Simulation summary

Crystal & Space group & System & Method & Remark & Result \\
\hline
4H-SiC & P63mc & vanadium (V, which isn't a vacancy) on Si's site next to interstitial H, 4H polytype, charge -2, spin 1, on the quasi-cubic site of Si, about Cs symmetry, nucleus: C with 3 Si at 1.82 to 1.84 Å and 1 V at 2.07 Å, 2.07 Å from the atom with the most spin & PBEsol on HSE06 geometries & - & ¹³C isotropic hyperfine parameter a_iso -10.6 MHz; b(¹³C) (where A∥ = a + 2b) 0.28 MHz; local spin population from Voronoi analysis 0.002 electrons \\
CaF2 & Fm-3m & Au on Ca's site & DD-RSH-CAM & this method missed its lab check on levels & E_ZPL (hole capture, initial charge -1) 6.82 eV; E_rel (h⁺ capture at q = -1) 2.47 eV; mean phonon energy of the q → q + 1 hole-capture transition with q = -1 37 meV; Huang–Rhys factor (lower bound) for hole capture in the -1 charge state 66.3; classical barrier ΔE_b for non-radiative hole capture in the -1 charge state 1.91 eV; PL band maximum ħω_max for radiative capture of a VBM hole in charge state -1 4.35 eV \\
SiH₃Cl* dissociation into SiH₂Cl* and H* on Si-terminated Mo₃Si(110) with 17.0 preadsorbed O atoms per nm² & - & slab area 1.35 × 10⁻¹⁴ cm² per cell & harmonic transition-state theory on rev-vdW-DF2 & this method missed its lab check on clean surfaces' barriers; the surface itself rearranges; the layer rearranges into a lower form than its reference; it may split as it lands; the layer has a lower arrangement that the search missed; counts from the reactant's rearranged layer; the top may be too high, as its layer is in a higher form than the reactant's; the search may have missed a lower arrangement of the layer; may include a further rebuilding of the surface; only an estimate, as no saddle converged & log10 k_f(200 °C) in s⁻¹ -34.1; log10 k_f(300 °C) in s⁻¹ -26.2; log10 k_f(400 °C) in s⁻¹ -20.6 \\
In-Zn-O in the amorphous phase (In:Zn at. ratio 2:1) & - & O atom (bonded to 4 In at 2.08 to 2.33 Å), melt-quench model no. 4, without defects & r2SCAN with semicore states & such values missed their lab check; a learned potential made the glass & C_Q (e²qQ/h) of ¹⁷O 1.79 MHz \\
amorphous In-Ga-Zn-O (In:Ga:Zn = 2:1:3) & - & O atom (bonded to 1 In, 1 Ga and 2 Zn at 1.98 to 2.15 Å), melt-quench model no. 3, without defects & LAK on r2SCAN geometries & such values missed their lab check; a learned potential made the glass; the sign means little, as η is near 1 & C_Q (e²qQ/h) of ¹⁷O 2.31 MHz \\
Mo((CH3)3CN)2(N(CH3)2)2 adsorbed on Si-terminated tetragonal MoSi2(112) precovered with 4.8 CH3 per nm² & - & slab area 1.65 × 10⁻¹⁴ cm² per cell & optB88-vdW//rev-vdW-DF2 & the same calculation in rev-vdW-DF2 missed its lab check on clean surfaces & E_ad (negative = bound) -0.86 eV \\
titanium carbide & Fm3̄m & V_Ti–Ar complex, 5 Ti and 9 C around the Ar atom, C of the host moved out of lattice position & RPBE on rescaled r2SCAN geometries & not checked against measurements; the lowest interstitial has a host atom off its site, which may take a high barrier to reach; the lone vacancy reconstructs, with host C displaced off the lattice sites & E_b of interstitial Ar to the vacancy (no ZPE, E_b > 0 for attraction) 3.74 eV; Ar–vacancy binding energy (relative to interstitial Ar, positive for attraction, with r2SCAN ZPE correction) 3.75 eV \\
bare monoclinic ZrO2(001) & - & etch step *OH + *OH → *O + H2O(g) (H2O forming from OH and a neighbouring OH; once the site has reacted with 2 HCl), 1.07 nm² cell & HSE06-D3(BJ)//r2SCAN+rVV10 & the initial surface may have a lower form; the surface is metastable, as it has a lower form & computed band gap of the thin slab before the reaction step, including surface states 5.06 eV; highest occupied orbital energy of the initial slab on the absolute vacuum scale -8.52 eV; position of the slab's lowest empty level prior to reaction, with the vacuum level set to zero -3.46 eV \\
α-cristobalite SiO₂(101) with single silanols (one OH per surface Si) at 4.9 per nm² & - & reaction O-Hf(C5H5)2Me* + H2O → O-Hf(C5H5)2(OH)* + CH4 (co-reactant's ligand exchange; following O-H* + HfCp2Me2 → O-Hf(C5H5)2Me* + CH4; the grafted Hf is bonded to one O of the surface), slab model with a 1.63 nm² lateral cell & HSE06-D3(BJ)//r2SCAN+rVV10 & not checked against measurements & precursor-state adsorption energy before reaction (negative = bound) -0.67 eV; reaction energy from separated reactants to separated products -1.68 eV; reaction energy from separated reactants to adsorbed products, before desorption -1.89 eV; E_des of the gaseous product 0.20 eV \\
silicon & Fd3̄m & interstitial K at the perfect screw dislocation, Burgers vector 1/2⟨110⟩, line along ⟨110⟩, core structure: glide set, reconstructed with a double period, one defect per 15.4 Å of line & r2SCAN & this method missed its lab check; the core shifts or is rebuilt, so it depends on the defects' spacing & defect–dislocation interaction energy at defect charge q = +1, with attraction counted as positive 4.93 eV \\
C & Fd-3m & Zr on C's site, charge -1, spin 1/2, about D2d symmetry, nucleus: C with 4 C at 1.51 to 1.54 Å, 5.07 Å from the atom with the most spin, mean of 8 alike & r2SCAN on HSE06 geometries & - & local spin population from Voronoi analysis 0.002 electrons \\
zincite (zinc oxide) & - & nearest-neighbor Mg_Zn–Ag_Zn pair, charge +1, spin 1, about C1 symmetry, nucleus: Zn with 4 O at 1.95 to 2.01 Å, 3.41 Å from the atom with the most spin & PBEsol on HSE06 geometries & the isotropic part lacks core polarization & ⁶⁷Zn isotropic hyperfine interaction A_iso -4.29 MHz; Zn-67 anisotropic HFCC A_dip (A∥ = A_iso + 2A_dip) -0.74 MHz \\
interstitial chlorine just below the scandium-terminated (010) surface of ScSi & - & c < a < b setting, Cl coverage 1.7 nm⁻², lowest-energy site at depth 2.15–4.3 Å & BEEF-vdW on rescaled rev-vdW-DF2 geometries & the same calculation in rev-vdW-DF2 missed its lab check on pure metals; metastable, as a structure with a displaced host atom lies over 1 eV lower & ΔE_abs(Cl) vs. HCl(g) − ½ H₂(g) (< 0 exothermic) 2.15 eV; energy with respect to surface-adsorbed Cl 4.56 eV \\
β-Si3N4 & P63/m & O on N's site next to interstitial H, on the N site with 3 Si neighbours at a mean 1.73 Å, net spin 1 μB at charge -1 and 0 μB at charge -2, in a metastable form at charge -2 & r2SCAN + one-dimensional multiphonon theory with HSE06 coupling & one charge is never the lowest (negative U); the pair isn't bound at some charges; from an extrapolated curve; other routes probably dominate; such values missed their lab check badly, and real capture can be far faster & direct nonradiative multiphonon hole capture cross section at T = 300 K, initial charge state -2 4.8e-22 cm² \\
HCl-covered Cu₂O(111) (4.8 HCl/nm², initially bare) & - & removal of one surface atom as CuCl(g), periodic surface cell, 1.24 nm² in area & rev-vdW-DF2//r2SCAN+rVV10 & not checked against measurements; a rebuilt layer, which a real surface needn't reach; an upper bound & minimum removal energy over the sites sampled, any ligands coming from the surface 2.73 eV \\
palladium silicide & P6̄2m & Ca diffusing by the vacancy mechanism, Pd sublattice, paired with V_Pd, rich limits at the elemental references or the onset of spontaneous vacancy formation, other compounds not considered & optB86b-vdW on r2SCAN geometries & the same calculation in r2SCAN missed its lab check; diffusion in real samples may be far faster & activation energy of diffusion with equilibrium vacancies, Pd-rich 2.58 eV; activation energy of diffusion with equilibrium vacancies, Si-rich 1.57 eV \\
initially bare tetragonal SrTiO3(001), TiO2-ended, after replacing 9.9 O per nm² by S & - & periodic surface cell, 1.21 nm² in area & r2SCAN+rVV10 & a rebuilt layer, which a real surface needn't reach & pre-modification mean Bader charge, lifted surface Sr bonded to 4 added S 1.62 e; post-modification mean Bader charge, lifted surface Sr bonded to 4 added S 1.57 e; avg. Sr–O backbond length, pre-modification (only bonds left intact, raised surface Sr with 4 added S attached) 2.648 Å; ⟨d(Sr–O)⟩ after modification (unbroken back bonds, lifted surface Sr bound to 4 added S) 2.507 Å \\
H in-diffusion at the ferromagnetic Ni(111) surface & - & most weakly bound atom of a 10.5 atoms/nm² H adlayer (5 per cell), the rest remaining adsorbed, from its most stable subsurface site within 2.15 Å of the surface to its most stable site at a depth of 2.15–4.3 Å & rev-vdW-DF2 & not checked against measurements & overall barrier height excluding zero-point energy 0.49 eV; zero-point energy correction to the barrier 0.06 eV; pre-exp. factor (300 °C) 8.1e+12 s⁻¹ \\
aqueous conversion of [Hf(H3SiO4)2(OH)3(H2O)]⁻ (octahedral, singlet, ligand bound by 2 O, protonated at O ×6) to [Hf(H3SiO4)2(OH)3]⁻ (trigonal bipyramidal, singlet, ligand bound by 2 O, protonated at O ×6) & - & balanced by liquid water; ligand, in any protonation state: silicate & r2SCAN-D4/SMD//B3LYP-D4 with no outer waters & not checked against measurements & standard Gibbs energy change (ΔG°, 25 °C) 19.6 kJ/mol \\
Nb substituting for Ta in amorphous Ir₄₅Ta₅₅ & - & averaged over sites & PBEsol on r2SCAN geometries & not checked against measurements; a learned potential made the glass; only 2 sites gave a value & substitution energy with bulk Nb and bulk Ta as reference states 0.11 eV \\
a single In adatom at an A step (with a square microfacet) of Au(111) & - & - & transition-state theory on RPBE with r2SCAN+rVV10's prefactor & the same calculation in r2SCAN+rVV10 missed its lab check on barriers; only a scale, as the barrier is under 3 kT & per-path rate constant for adatom hopping on the terrace at 25 °C 1.7e+11 s⁻¹; per-path rate constant for adatom hopping on the terrace at 100 °C 2.4e+11 s⁻¹; per-path rate constant for adatom hopping on the terrace at 250 °C 3.6e+11 s⁻¹; per-path rate constant for adatom hopping on the terrace at 400 °C 4.5e+11 s⁻¹ \\
Ga_i near the a-Al₂O₃/a-InGaZn₄O₇ interface & - & 1.0 Å into amorphous InGaZn₄O₇ from interface 1, bonded to 5 O at charge +3 and to 3 O + 1 Zn at charge +1 & r2SCAN & one site in one model; includes a wider rearrangement of the stack; the defect moves or rebonds away from this site; the same calculation in HSE06 missed its lab check & effective electron correlation energy, U_eff, of the defect in charge state +2 -1.58 eV \\
one adsorbed nickel atom at a step with a triangular microfacet (B type) on the (111) surface of palladium & - & - & transition-state theory on RPBE with PBEsol's prefactor & the same calculation in r2SCAN+rVV10 missed its lab check on barriers; the slab's magnetism may be an artefact & per-path rate constant for interlayer hopping down the step at 25 °C 63 s⁻¹; per-path rate constant for interlayer hopping down the step at 100 °C 8700 s⁻¹; per-path rate constant for interlayer hopping down the step at 250 °C 2.4e+06 s⁻¹; per-path rate constant for interlayer hopping down the step at 400 °C 5.4e+07 s⁻¹ \\
Si₄₀O₄₀N₁₈C₁₀H₁₄ model of amorphous SiOCN with 11 at.% hydrogen & - & reaction Si-C + HBr → Si-Br + H-C of one molecule with one Si-C bond, single typical site: bond length 1.84 Å, Si under attack with 1 O and 3 C neighbors, departing C with 2 H and 2 Si neighbors and angles to the bond of 105°, 109° and 114° & r2SCAN+rVV10 & the glass is a bond-switching model; the highest of 2 saddles; a higher saddle may lie on the way & computed zone-centre energy gap of the cell at the reaction's saddle point 1.48 eV \\